B diffusion along the (11-21)[1-100] symmetric tilt grain boundary in hcp Ru was studied in r2SCAN (remark: this method missed its lab check), where its energy of substitutional B relative to the lowest-energy B configuration there equals 0.29 eV and its energy penalty for interstitial occupancy by B relative to its most stable state there equals 0.00 eV.